DFT results

Compound & Symmetry & Theory & Refractive index at long wavelengths & Electronic permittivity & Refractive index at 589 nm & Birefringence at long wavelengths & Birefringence at 589 nm & Abbe number \\
\hline
KGdNiO3 & Cmcm, #63 & r2SCAN+U shifted to the HSE06 gap & 1.84 & 3.40 & 1.89 & 0.160 & 0.189 & 25 \\